Computed values

When CaPdSn4 [Cmcm] is calculated with PET-OMat-S (machine-learned potential) (remark: without LO-TO splitting), the top zone-centre optical mode is 163 cm-1.
We ran SevenNet-0 (machine-learned potential) on Hg₄Mg₃Se₂Te₅ [R3m, no. 160] (remark: without LO-TO splitting) and found that its top zone-centre optical mode is 264 cm-1.
When CV₂ [Pnma, no. 62] is calculated with SevenNet-l3i5 (machine-learned potential) (remark: without LO-TO splitting), the top zone-centre optical mode is 684 cm-1.
We ran GGA-PBEsol on a 2D slab of InTe (remark: without LO-TO splitting) and found that its top zone-centre optical mode is 204 cm-1.
When Au₂Hf [I4/mmm, no. 139] (under 6 GPa) is calculated with WC (remark: without LO-TO splitting), the top zone-centre optical mode is 158 cm-1.
We ran MACE-MPA-0 (machine-learned potential) on SrTaAsO6 [P312] (remark: without LO-TO splitting) and found that its top zone-centre optical mode is 732 cm-1.
When CuNb₄Ru₅ [C2/m, no. 12] is calculated with GGA-PBEsol (remark: without LO-TO splitting), the top zone-centre optical mode is 254 cm-1.
We ran HSE06+D3(BJ) on C2H7N3O2 [P-1] (at 3 GPa) (remark: without LO-TO splitting) and found that its top zone-centre optical mode is 3344 cm-1.
When AgLa₃N₃ [P4/mmm, no. 123] is calculated with HSE (remark: without LO-TO splitting), the top zone-centre optical mode is 538 cm-1.
We ran CHGNet 0.3.0 (machine-learned potential) on FeO₆Sc₂Sr [R3̄, no. 148] (remark: without LO-TO splitting) and found that its top zone-centre optical mode is 568 cm-1.
When MgPbSSe [R3m, no. 160] (ε_[0001] = -1.2%, uniaxial) is calculated with GGA-PBEsol (remark: without LO-TO splitting), the top zone-centre optical mode is 231 cm-1.
When Pt₃Ta [I4/mmm, no. 139] is calculated with GGA-PBEsol (remark: without LO-TO splitting), the top zone-centre optical mode is 181 cm-1.
We ran HSE on AlScSnZn [Pmmm, no. 47] (remark: without LO-TO splitting) and found that its top zone-centre optical mode is 288 cm-1.
When AlBi₂Ga [Pmm2, no. 25] is calculated with PET-OMAD-S (machine-learned potential) (remark: without LO-TO splitting), the top zone-centre optical mode is 297 cm-1.
When LiAgAl2Se4 [I-4] is calculated with MACE-MPA-0 (machine-learned potential) (remark: without LO-TO splitting), the top zone-centre optical mode is 343 cm-1.
When CdNa₂STe [P3m1, no. 156] is calculated with PET-OMat-S (machine-learned potential) (remark: without LO-TO splitting), the top zone-centre optical mode is 237 cm-1.